Calculated properties

[r2SCAN meta-GGA] Ti-Co-In compound Ti2CoIn in C2/m, (1 0 0) surface, 12.3 Å film: work function = 2.94 eV
[DFT (PBEsol)] TaNi3, (0001) film, about 13 Å thick, with Co for the outermost Ni: work function = 5.21 eV
[r2SCAN+D3(BJ)+SOC] hafnium tantalum carbide HfTa2C2 in Immm, (0 1 0) surface, 8.6 Å film: work function = 3.78 eV
[DFT (PBEsol)] Ti6In2N in P-3m1, (10-10) surface, 5.1 Å film: work function = 4.16 eV
[r2SCAN meta-GGA] Nb-Ir compound NbIr, (101)-cut slab, about 9 Å thick, with V for the outermost Nb (remark: doubtful): work function = 4.59 eV
[r2SCAN meta-GGA] La-Ir-Al compound LaIrAl in Pnma, (0 1 0) surface, 4.2 Å film: work function = 2.19 eV
[DFT-LDA] FeSb2O6 (1 0 0) in P42/mnm, 7.0 Å film: work function = 6.07 eV
[r2SCAN+SOC] palladium selenide Pd5Se in C2/m, (1 0 0) surface, 3.8 Å film: work function = 4.68 eV